Simulation summary

compound, space group, theory, formation energy [eV/atom]
Nb₆FeRh, "Pm-3, cubic", r2SCAN, -0.15